DFT (r2SCAN) run on Ca-Au-Al compound CaAu2Al [Pnma] finished: theoretical density = 9.36 g/cm³, signed distance to the hull of all other phases (positive above) = 7 meV atom⁻¹, cohesive energy = 3.87 eV per atom, DOS at the Fermi level = 0.32 per eV per atom
r2SCAN+rVV10 run on Nd2 Pb1 Se8 Si2 [Cc] finished: theoretical density = 5.65 g/cm³, signed distance to the hull of all other phases (positive above) = -19 meV atom⁻¹ [experimental value: Nd2 Pb1 Se8 Si2 (trigonal, R-3c): density 5.69 g/cm³ (X-ray density)]
DFT (r2SCAN) run on S1 Se2 Zn3 [Cc] finished: theoretical density = 4.94 g/cm³, signed distance to the hull of all other phases (positive above) = 5 meV atom⁻¹, cohesive energy = 2.96 eV per atom
DFT (r2SCAN) run on Ga4 Ge1 Sb2 Te1 [I-4] finished: theoretical density = 5.42 g/cm³, signed distance to the hull of all other phases (positive above) = 5 meV atom⁻¹, cohesive energy = 3.06 eV per atom